Calculated properties

hafnium oxide (HfO2) [Pca2_1, #29], Sc_Hf center, charge +1, spin 1, about C1 symmetry, nucleus: O with 3 Hf at 2.02 to 2.22 Å, 2.57 Å from the atom with the most spin | HSE06 (remark: a lower, rearranged state exists; the electron may be partly the host's own) | isotropic ¹⁷O hyperfine coupling a -7.17 MHz | axial ¹⁷O hyperfine coupling b (A∥ = a + 2b) -7.43 MHz | quadrupole coupling eQVzz/h of ¹⁷O 2.08 MHz | field-gradient asymmetry η 0.74 | net spin on the atom (in its Voronoi cell) 0.085 electrons | net s spin on the atom (in its PAW sphere) 0.002 electrons
alpha-alumina, Ca_Al–Cu_i center, charge +1, spin 1/2, about C1 symmetry, nucleus: O with 1 Cu at 1.91 Å and 4 Al at 1.91 to 2.10 Å, 1.91 Å from the atom with the most spin | DD-PBE0 on HSE06 geometries | isotropic ¹⁷O hyperfine coupling a -38.0 MHz | axial ¹⁷O hyperfine coupling b (A∥ = a + 2b) -13.8 MHz | quadrupole coupling eQVzz/h of ¹⁷O 2.43 MHz | net spin on the atom (in its Voronoi cell) 0.070 electrons